Calculated properties

When Ca3Pt3Zn (Cmcm) is calculated with r²SCAN (remark: metallic, and in good metals electrons carry most of the heat), the B/G is 2.45, the longitudinal speed of sound is 3.79 km/s, the S-wave velocity V$_{S}$ is 1.95 km/s, the Debye sound velocity v$_{D}$ is 2.18 km/s, the θ$_{D}$ is 233 K and the glass limit of κ$_{lat}$ is 0.55 W m-1 K-1.

We ran r²SCAN on BiCu3S4 (I-42m) (remark: metallic, and in good metals electrons carry most of the heat) and found that its B/G is 3.89, its longitudinal speed of sound is 4.30 km/s, its S-wave velocity V$_{S}$ is 1.88 km/s, its Debye sound velocity v$_{D}$ is 2.12 km/s, its θ$_{D}$ is 232 K and its glass limit of κ$_{lat}$ is 0.60 W m-1 K-1.

We ran r²SCAN on HfRuRhGa (F$\bar{4}$3m) (remark: metallic, and in good metals electrons carry most of the heat) and found that its B/G is 2.01, its longitudinal speed of sound is 5.38 km/s, its S-wave velocity V$_{S}$ is 2.94 km/s, its Debye sound velocity v$_{D}$ is 3.28 km/s, its θ$_{D}$ is 395 K and its glass limit of κ$_{lat}$ is 1.0 W m-1 K-1.

We ran r²SCAN+U on La5MnOs3O16 (P-1) and found that its B/G is 2.44, its longitudinal speed of sound is 5.38 km/s, its S-wave velocity V$_{S}$ is 2.77 km/s, its Debye sound velocity v$_{D}$ is 3.10 km/s, its θ$_{D}$ is 393 K and its glass limit of κ$_{lat}$ is 1.1 W m-1 K-1.